HSE12 gives Sc2Au2SnGe (P-4m2) (remark: doubtful: it includes the strain energy of another functional's geometry) an energy relative to the composition-weighted average of ScAuSn and ScAuGe in their F-43m forms of 15.96 meV atom⁻¹.